Relaxed structures from a DFT study of the gas-phase protolysis HfI4 + PH3 → Hf(PH2)I3 + HI

They can include metastable forms and fragments. Learned potentials proposed many of the starting structures.

A free molecule (2 H, 1 Hf, 3 I and 1 P atoms, singlet), relaxed in ωB97X-D3(BJ):
7
pbc="F F F"
Hf -0.013 -0.75 0.13
I -2.356 -1.716 0.882
I 0.419 -1.128 -2.461
I 1.99 -1.643 1.604
P -0.129 1.723 0.597
H -0.974 1.744 -0.558
H 1.062 1.771 -0.195

The reactants' complex (3 H, 1 Hf, 4 I and 1 P atoms, singlet), relaxed in ωB97X-D3(BJ):
9
pbc="F F F"
Hf -0.926 -0.688 0.609
I -2.822 -2.102 1.845
I -2.4 1.215 -0.571
I 0.573 0.078 2.694
I 0.124 -2.567 -0.987
P 1.015 0.755 -0.668
H 2.351 0.334 -0.524
H 1.148 2.116 -0.329
H 0.938 0.858 -2.07
